HSE06 (partly with r2SCAN force constants) + T-matrix and Boltzmann transport predicts that interstitial Mg in 4H-SiC (P63mc) (4H polytype, charge +2, no free-carrier scattering, 1e20 defects/cm³, averaged over directions) (remark: the same calculation in r2SCAN missed its lab check on dopants that give free carriers; the defect's scattering is probably a little low; from a small supercell, whose images affect the defect strongly) has a lattice thermal conductivity (LTC) at T = 200 K of 550 W/m·K, a lattice thermal conductivity (LTC) at T = 400 K of 200 W/m·K and a lattice thermal conductivity (LTC) at T = 600 K of 127 W/m·K.
rev-vdW-DF2 gives Rh(CH2CHCH2)3 adsorbed on Rh(111) precovered with 5.7 NH per nm² (1.57 nm² cell) (remark: this method missed its lab check on clean surfaces) an E_ads (negative if bound) of -0.73 eV.
DFT-r2SCAN gives an In atom (with a share of the trapped electrons; neighbours O at 2.11, 2.27, 2.32, 2.40 and 2.44 Å; nearest metal Ga at 2.65 Å; 2.29 Å from the defect) at an O vacancy holding one H (charge -1; as H on metal; the missing O was bonded to 3 In and 1 Ga; nearest metals Ga at 2.0 Å, Ga at 2.2 Å, In at 2.3 Å, In at 2.3 Å and In at 2.9 Å) in InGaZnO4 (amorphous) (remark: not checked against measurements; a learned potential made the glass; metals trap two of the electrons, and in HSE06 such forms are almost never as stable as charge +1; includes a lasting rearrangement of the glass; without the cell's charged background, about 0.2 eV higher per unit of positive charge; with the core hole its sign may differ) an initial-state In 1s binding energy relative to the average for indium in the defect-free film of 0.21 eV and an In 1s binding energy shift in the initial-state approximation, relative to the same atom without the defect of 0.11 eV.
B3LYP-D4/C-PCM gives the second transition state in the aqueous oxidation of the Si-Si bond of SiH2(OH)-SiH(SiH3)2 (a cluster model of silicon) by peracetic acid (3 further explicit waters, etchant at 1 mol/L, multistep oxidation; at this point: H transfer) an interatomic distance r(Si-Si) for the bond to the departing group of 2.362 Å and a magnitude of the imaginary vibrational frequency of 304 1/cm.
ωB97M-V//ωB97X-D3(BJ) gives the gas-phase ion-pair formation e⁻ + CuCl(CNMe) → CuCl⁻ + CNMe⁺ + e⁻ (CNMe: methyl isocyanide) (remark: not checked against measurements) a thermochemical threshold at 0 K of 12.28 eV.
transition-state theory on r2SCAN+rVV10 gives HfCl4 adsorbed on a full inhibitor layer of ethanethiol (bound by EtSH + OH* → C2H5S* + H2O; 3.3 per nm²), less one molecule per cell, on amorphous HfO2 with 6.7 OH per 100 Å² of surface (1.19 nm² slab cell, gas phase at 10 Pa) (remark: not checked against measurements; one patch of a glass that a learned potential made; with estimated vibrations) a log10 θ_mol,eq (fractional, non-reactive) at 250 °C of 0.0.
HSE06 on r2SCAN geometries predicts that an O atom (bonded to 3 In and 1 Ga; 2.97 Å from the defect) at an O vacancy holding one H (charge +1; as H on metal; the missing O was bonded to 2 In and 2 Ga; nearest metals In at 2.0 Å, Ga at 2.3 Å, In at 2.3 Å, Ga at 2.4 Å and In at 2.9 Å) in amorphous mixed oxide of indium, gallium and zinc in the atomic proportions 3:2:1 (remark: such values missed their lab check; a learned potential made the glass) has a nuclear quadrupole coupling constant C_Q of ¹⁷O of 2.10 MHz.
scalar-relativistic r2SCAN gives the Zr–Tl pair (neutral atoms, isolated) (pair potential normalized to the Coulomb repulsion of the bare nuclei, lowest electronic state obtained) (remark: not checked against measurements) a Coulomb screening function at an internuclear distance of 0.35 Å of 0.0816, a Coulomb screening function at an internuclear distance of 0.4 Å of 0.0643, a Coulomb screening function at an internuclear distance of 0.45 Å of 0.0506, a Coulomb screening function at an internuclear distance of 0.5 Å of 0.0401, a Coulomb screening function at an internuclear distance of 0.6 Å of 0.0264 and a Coulomb screening function at an internuclear distance of 0.7 Å of 0.0181.
LC-ωPBE-D3(BJ)/SMD//B3LYP-D4 gives the aqueous cleavage of the Si-N bond of Si(OSiH3)3-NHSiH3 (a cluster model of silicon oxynitride) by water (3 further explicit waters, in pure water, associative path) (remark: this method missed its lab check; in ωB97M-V/SMD it lies below a neighboring minimum, so is no barrier from that side) a ΔG(separated reactants → H-transfer TS3) at 25 °C of 73.9 kJ mol⁻¹.
transition-state theory on rev-vdW-DF2//r2SCAN+rVV10 (no better than guessing on published processes) predicts that the initial uptake of tricarbonyl(cycloheptatriene)molybdenum with no inhibitor on bare Mo(110) against β-Si3N4(0001) with OH and NH densities of 6.0 and 6.0 nm⁻² (partial pressure of the precursor: 10 Pa) (remark: this method missed its lab check on sticking probabilities; first steps on ideal surfaces, not a film's selectivity; the limits are for a further step that takes 1 s or no time; the slab has a lower form; this approach missed its lab check on selectivity; uptake on Mo(110) may be too high; uptake on hydroxylated Si3N4 may be too high) has a lower limit of the base-10 logarithm of the rate of uptake on Mo(110) relative to that on hydroxylated Si3N4 at 150 °C of 14.0, a lower limit of the base-10 logarithm of the rate of uptake on Mo(110) relative to that on hydroxylated Si3N4 at 250 °C of 12.6, a lower limit of the base-10 logarithm of the rate of uptake on Mo(110) relative to that on hydroxylated Si3N4 at 350 °C of 11.6, an upper bound of log10 of the Mo(110)-to-hydroxylated-Si3N4 uptake-rate ratio at 150 °C of 15.4, an upper bound of log10 of the Mo(110)-to-hydroxylated-Si3N4 uptake-rate ratio at 250 °C of 14.8 and an upper bound of log10 of the Mo(110)-to-hydroxylated-Si3N4 uptake-rate ratio at 350 °C of 13.3.
DFT-r2SCAN gives titanium-doped HfO2, monoclinic P21/c polymorph, 12.5% cation-site doping (in-plane cell vectors of the polar phase's (111) plane scaled by 0% biaxial strain, own orientation of lowest energy, one special quasi-random Hf28Ti4O64 cell) (remark: not checked against measurements; the monoclinic phase is strongly distorted) an orientationally averaged static dielectric constant, clamped cell of 29.6, a strain-clamped static permittivity along the film normal, long axis at ~55° and twofold axis at ~55° to the normal, normal within its acute angle of 25.6, a mean optical dielectric constant of 4.76, a lowest eigenvalue of the clamped static dielectric tensor of 17.3, an intermediate principal value of the clamped static dielectric tensor of 29.0 and a maximum principal static dielectric constant, strain-clamped of 42.6.
HSE06 + one-dimensional multiphonon theory predicts that a Se_Si-V_Si pair in silicon-I (net magnetization 1 μB (q = +1), 2 μB (q = 0)) (remark: the spin is unsure; the carrier changes its orbital on the way; from an extrapolated curve; such values missed their lab check badly, and real capture can be far faster) has a hole capture cross section by direct multiphonon emission at 300 K for the defect in charge state 0 of 2.5e-16 cm², a hole capture cross section by direct multiphonon emission at 150 K for the defect in charge state 0 of 1.8e-17 cm², a hole capture cross section by direct multiphonon emission at 450 K for the defect in charge state 0 of 7.8e-16 cm², a nonradiative hole capture coefficient at 300 K, direct multiphonon emission, for a centre initially in charge state 0 of 3.9e-09 cm³/s and a local Arrhenius activation energy of the cross-section for capturing a hole at charge 0, near 300 K of 0.08 eV.
RPBE gives a 6-atom Ir cluster on Ag(111) (lowest form found, unreacted with the surface) (remark: the same calculation in r2SCAN+rVV10 missed its lab check; rests on an intact structure that is metastable against reacting with the surface) an adatom detachment energy (one atom, final state an isolated adatom) of 3.01 eV.
PBE0-D3(BJ) on r2SCAN+rVV10 geometries gives the reaction Si-O + NH3 → Si-NH2 + H-O of one molecule with one Si-O bond in bond-switching model of amorphous SiO2 at normal density (for one 1.64 Å Si–O bond selected for low product energy, attacked Si coordinated by 4 O, leaving O by 2 Si, Si–O–Si angle 143°) (remark: the same calculation in r2SCAN+rVV10 missed its lab check on reaction energies; the glass is a bond-switching model) a ΔE_rxn (vs. free molecule + empty glass, negative = favourable) of -0.46 eV.
transition-state theory on rev-vdW-DF2//r2SCAN+rVV10 predicts that the reaction [C4H9O3P]H* + Ru(EtCp)2 → [C4H9O3P]Ru(EtCp)* + EtCpH (Ru(EtCp)2 = bis(ethylcyclopentadienyl)ruthenium) at a full inhibitor layer of butylphosphonic acid (bound by BuPO3H2 → PC4H10O3* + ½ H2; 5.9 per nm²) on clean Mo(110) surface (1.54 nm² slab cell, gas phase at 10 Pa) (remark: not checked against measurements; a structure isn't fully relaxed; from a constrained structure, not a true saddle; with estimated vibrations) has an Ea(from adsorbed state, 250 °C) in the Arrhenius rate law of 7.86 eV, a log10 of the surface reaction rate constant relative to the adsorbed state, k in s⁻¹, T = 250 °C of -62.8 and a base-10 logarithm of the reactive sticking coefficient, 250 °C of -77.8.
DFT-HSE06 predicts that Al on Ga's site with added F near the interface of amorphous SiO2 on amorphous InGaZnO4 (model 2) (at a depth of 2.3 Å in amorphous InGaZnO4 from interface 1) (remark: one site in one model; its depth differs with its charge; this method missed its lab check) has a one third of the trace of the 17O hyperfine tensor A, atom with the most spin, charge state +2 of -51.4 MHz.